Q: What does DFT (LDA) give for trigonal IrRu3 [P3m1]?
A: The DOS near EF (about ±0.4 eV) is 0.805 states/eV per atom.

Task: estimate the OFR2 result for monoclinic GaBaP2O8 [C2/m].
Answer: DOS near EF (about ±0.4 eV) 0.703 states/eV per atom

Q: What does BEEF-vdW give for orthorhombic NiCoSi2 [Pmn21]?
A: The DOS near EF (about ±0.4 eV) is 0.419 states/eV per atom.

Q: What does AM05 give for tetragonal AuPd2Fe [P4/mmm] (parallel magnetic moments)?
A: The DOS near EF (about ±0.4 eV) is 0.704 states/eV per atom, the spin polarization near the Fermi level is -52.03 % and the maximum local spin moment is 3.058 μ_B.

Task: estimate the DFT-PBEsol result for tetragonal Ni6PtSn [P4/mmm].
Answer: DOS near EF (about ±0.4 eV) 1.243 states/eV per atom, spin polarization near the Fermi level -26.92 % and maximum local spin moment 0.667 μ_B

Q: What does DFT-HSE06 give for trigonal W3NbSe5Te3 [P3m1] (uniaxial strain ∥ [0001]: +3%)?
A: The DOS near EF (about ±0.4 eV) is 0.209 states/eV per atom.

Q: What does DFT-r2SCAN give for tetragonal Pd5VTe [P4/mmm] (uniaxial strain ∥ [001]: -1.5%)?
A: The DOS near EF (about ±0.4 eV) is 0.716 states/eV per atom and the maximum local spin moment is 1.900 μ_B.

Q: What does rVV10 give for triclinic Sn2TiHfSe8 [P-1]?
A: The DOS near EF (about ±0.4 eV) is 0.410 states/eV per atom.

Q: What does DFT (LDA) give for C28H15N5 [P-1] (at 1.5 GPa)?
A: The DOS near EF (about ±0.4 eV) is 0.091 states/eV per atom.

Q: What does HISS give for La4AsSe7 [P-4m2] (on the lattice of La4AsTe7)?
A: The DOS near EF (about ±0.4 eV) is 0.169 states/eV per atom.

Q: What does HSEsol give for orthorhombic RhV [Pmma]?
A: The DOS near EF (about ±0.4 eV) is 0.702 states/eV per atom.

Task: estimate the TM result for Cr4Al11 [P-1] (+3.6% uniaxial strain along [100], other dimensions held).
Answer: DOS near EF (about ±0.4 eV) 0.461 states/eV per atom, spin polarization near the Fermi level -39.53 % and maximum local spin moment 1.818 μ_B

Q: What does N12 give for monoclinic HgCuAgGeTe4 [C2] (C2-ordered)?
A: The DOS near EF (about ±0.4 eV) is 0.382 states/eV per atom.

Q: What does DFT-PBEsol give for monoclinic Pd10VTi [C2/m]?
A: The DOS near EF (about ±0.4 eV) is 0.876 states/eV per atom, the spin polarization near the Fermi level is 12.50 % and the maximum local spin moment is 0.580 μ_B.

Task: estimate the DFT (LDA) result for trigonal Sn2Ag2Ca3As4 [P-3m1] (biaxially strained by +1% in the (0001) plane, cell otherwise fixed).
Answer: DOS near EF (about ±0.4 eV) 0.155 states/eV per atom

Q: What does SOGGA give for Ni3Ag6InSb [Cm] (+0.5% uniaxial strain along [010])?
A: The DOS near EF (about ±0.4 eV) is 0.542 states/eV per atom.

Q: What does DFT-PBEsol give for trigonal AgPtF6 [P-31c]?
A: The DOS near EF (about ±0.4 eV) is 0.775 states/eV per atom and the total-energy difference E − E_R-3 is 6.22 meV per atom.

Q: What does rev-vdW-DF2 give for HfTi2Te6 [P-31c]?
A: The DOS near EF (about ±0.4 eV) is 0.509 states/eV per atom and the ΔE relative to the P-31m ordered structure (67% unlike pairs) is -0.424 meV per atom.

Q: What does DFT-r2SCAN give for orthorhombic PtMn5 [Cmmm] (+2.25% [001]/[100] shear strain)?
A: The DOS near EF (about ±0.4 eV) is 0.790 states/eV per atom and the maximum local spin moment is 3.275 μ_B.

Task: estimate the r²SCAN+D3(BJ) result for trigonal Pt4ZrSe8Te2 [P3m1].
Answer: DOS near EF (about ±0.4 eV) 0.246 states/eV per atom, arithmetic mean of the Voigt and Reuss shear moduli 28.50 GPa, E_Hill 70.32 GPa, elastic tensor component C11 151.1 GPa, elastic tensor component C12 44.92 GPa and elastic tensor component C13 25.97 GPa

Task: estimate the r²SCAN+D3(BJ) result for monoclinic Pt4S5Te3 [Pm] (+3% [100]/[010] shear strain).
Answer: DOS near EF (about ±0.4 eV) 0.240 states/eV per atom, ΔE vs. the undeformed cell 3.702 meV per atom and shearing stress (τ) 1.884 GPa

Task: estimate the DFT-r2SCAN result for trigonal Hf3Sn3C4Ge2 [P3m1] (at 1 GPa).
Answer: DOS near EF (about ±0.4 eV) 0.316 states/eV per atom

Task: estimate the MS-PBEl result for trigonal Al9Cu4Ni2 [P-3m1] (at 10 GPa).
Answer: DOS near EF (about ±0.4 eV) 0.218 states/eV per atom

Q: What does DFT-HSE06 give for trigonal GePb8C3 [P3m1] (+1% biaxial strain parallel to (0001))?
A: The DOS near EF (about ±0.4 eV) is 0.332 states/eV per atom.